Simulation summary

Within r²SCAN, titanium on a rhodium site at an antiphase domain boundary lying on (110) in rhodium aluminide (#221) (fault vector 1/2[1-11], slid laterally off the ideal configuration) is found to have a μ(Ti) far from the fault of 1.28 μB.